1. Zr$_{2}$VFe$_{3}$ (R$\bar{3}$m, No. 166), FM configuration: r2SCAN magnetic moment 0.55 μ_B/atom
2. ZrCoSi (Pnma), -1.5% biaxial strain in the (100) plane: PET-OMAD-S (machine-learned potential) V/N 14.1 Å^3/atom